Calculated properties

Task: estimate the PET-OMAD-S+D3(BJ) (machine-learned potential) result for Al2LiNaSe4 (I-4) (remark: doubtful: it relaxed to a cell whose proportions differ from the given one's by over 8%).
Answer: lowest zone-centre optic mode frequency (negative when imaginary) 54.65 cm^-1

Task: estimate the HSE06 hybrid DFT result for Pt2PdSrO6 (Cmmm) ((100) biaxial strain, ε = +1.5%).
Answer: calculated VBM–CBM gap 1.39 eV

Task: estimate the HSE06 hybrid DFT result for MgNaAsO4 (I-4) (pressure: 5 GPa).
Answer: calculated VBM–CBM gap 6.11 eV

Q: What does MACE-MPA-0 (machine-learned potential) give for YbRu2Si2 (I4/mmm) (remark: without LO-TO splitting)?
A: The highest-frequency Γ mode without LO–TO splitting is 376 cm^-1.